* V3Mo [Fm-3m], Nb substituting for Mo, 1 in 8: r2SCAN+D3(BJ) DOS within ~0.4 eV of E_F 1.358 states/eV per atom
* tantalum niobium germanide TaNb₂Ge₂ [P4/mbm, no. 127]: GGA-PBEsol DOS within ~0.4 eV of E_F 0.549 states/eV per atom
* yttrium hafnium nitride YHf₅N₆ [C2/m, no. 12]: rMS-RPBEl DOS within ~0.4 eV of E_F 0.298 states/eV per atom
* Ta6VMo5C2N6 [P4mm], middle pair: HISS DOS within ~0.4 eV of E_F 0.342 states/eV per atom
* Ta7Mo [Pmmm], neutral Ta vacancy (site 4 of 5), 32-atom cell: HSE DOS within ~0.4 eV of E_F 0.921 states/eV per atom
* NbWMoS6 [P3m1], Ta substituting for Nb, 1 in 4: r2SCAN+D3(BJ)-ATM (remark: doubtful: the cells may differ in a second way, such as a distortion that only some of them made, so their differences needn't come from the stated change) DOS within ~0.4 eV of E_F 0.236 states/eV per atom
* Sc2CoNiGa10 [P4/mmm], neutral Sc vacancy, 28-atom cell: HISS DOS within ~0.4 eV of E_F 0.252 states/eV per atom
* Ir-Rh compound Ir₃Rh [P6₃/mmc, no. 194]: r2SCAN-L DOS within ~0.4 eV of E_F 1.249 states/eV per atom
* purple plague (AuAl2) [Fm-3m], Pb substituting for Au, 1 in 16: r²SCAN (remark: doubtful) DOS within ~0.4 eV of E_F 0.281 states/eV per atom
* In₂BiSe₂S₂ [Imma, no. 74]: r²SCAN DOS within ~0.4 eV of E_F 0.245 states/eV per atom
* Ir2InO6 [P-31m], neutral In interstitial, 27-atom cell: r²SCAN DOS within ~0.4 eV of E_F 0.391 states/eV per atom, electron spin polarization in an energy window around E_F -27.87 %, total spin moment per cell 3.986 μ_B, maximum local spin moment 0.491 μ_B
* Hf-Ti-Al compound Hf₂Ti₂Al₃ [Cmmm, no. 65]: TM DOS within ~0.4 eV of E_F 0.594 states/eV per atom
* HfZr₃Sb₂As₂ [P3m1, no. 156], V(Zr)⁰ defect (site 3 of 3), 32-atom cell: BEEF-vdW DOS within ~0.4 eV of E_F 0.456 states/eV per atom
* Sc-Ti-Al compound ScTiAl₆ [P4/mmm, no. 123], V(Ti)⁰ defect, 64-atom cell: r2SCAN+D3(BJ)-ATM DOS within ~0.4 eV of E_F 0.353 states/eV per atom
* La6As3TeSe2 [P-1], neutral As vacancy (site 2 of 2), 36-atom cell: GGA-PBEsol DOS within ~0.4 eV of E_F 0.502 states/eV per atom
* hafnium niobium tin sulfide HfNbSn₂S₈ [P3m1, no. 156]: r²SCAN DOS within ~0.4 eV of E_F 0.189 states/eV per atom